First-principles data

Task: estimate the r2SCAN result for a Zn atom (bonded to 4 O; 3.79 Å from the defect) at an O vacancy holding one H (charge +1; as H on metal; the missing O was bonded to 1 In, 2 Ga and 1 Zn; nearest metals Ga at 2.0 Å, Ga at 2.0 Å, Zn at 2.1 Å, In at 2.4 Å and Zn at 3.7 Å) in amorphous InGaZnO4 of low density (5.24 g/cm³) (remark: such values missed their lab check; a learned potential made the glass; the structure isn't a minimum in HSE06).
Answer: ⁶⁷Zn quadrupole coupling constant (C_Q) 27.2 MHz and electric field gradient asymmetry parameter 0.33